Simulation summary

According to PBEsol+DMFT, Ta2W3Ti2 (R-3m) has a largest screened d-shell local moment in the paramagnetic phase of 0.162 μB, a largest instantaneous d-shell magnetic moment of 1.610 μB and a mass enhancement m*/m of 1.060.
At the SevenNet-l3i5 (machine-learned potential) level, WIn2OF5 (I4mm, #107) (at 12 GPa) shows a volume of 13.6 Å³/atom.
According to PBEsol, Mg2BiSbO6 (R-3) has a photon energy at which the absorption coefficient reaches 10 μm⁻¹ of 2.989 eV, a R(589 nm) of 16.97 %, a refractive index n (λ = 589 nm) of 2.401, a k (589 nm) of 0.000, a refractive index n (λ = 193 nm) of 1.828 and a k (193 nm) of 1.254.
At the r2SCAN level, CaCu5-type LaNi5 (P6/mmm) shows a density of states within about 0.2 eV of the Fermi energy of 0.700 states/eV per atom, a spin polarisation near the Fermi level of -56.59 % and a maximum local spin moment of 0.483 μB.
According to MS1, TiNbCo5Ni (Pmm2, #25) (on the lattice of TiNbCo5Al) has a magnetic moment of 0.47 μ_B/atom.
According to LAK, Pb3SnO (Pm-3m, #221) has a density of states within about 0.2 eV of the Fermi energy of 0.207 states/eV per atom.
At the LDA level, IrCo5 (P-62m, #189) (+1.2% shear strain between [1-100] and [0001]) shows a density of states within about 0.2 eV of the Fermi energy of 1.451 states/eV per atom, a spin polarisation near the Fermi level of 14.83 %, a maximum local spin moment of 1.450 μB, an elastic strain energy of 0.597 meV per atom and a σ_shear of 1.500 GPa.
At the HSE06+D3(BJ) level, Nb2ZrSe4Te2 (P-3m1, #164) (remark: doubtful: it includes the strain energy of another functional's geometry) shows a ΔE_f of -0.94 eV atom⁻¹.
At the HSE06 level, Mg5Ag6In (Immm, #71) shows a volume of 18.6 Å³/atom.
According to RPA@r2SCAN, Ti4TaSi5 (P4/mmm) has a ΔE_f of -0.34 eV atom⁻¹.
At the PBEsol level, BaNiGe2 (Cmcm, #63) shows a volume of 21.0 Å³/atom.
At the PBEsol level, PbMgSn2Te4 (Cmmm, #65) shows a G_H of 25.72 GPa, an E_Hill of 65.35 GPa, a Poisson's ratio ν_H in the Hill approximation of 0.270, a v_L (polycrystal) of 3.493 km s⁻¹, a transverse acoustic velocity v_T in polycrystalline form of 1.959 km s⁻¹ and a θ_D from elastic constants of 208.2 K.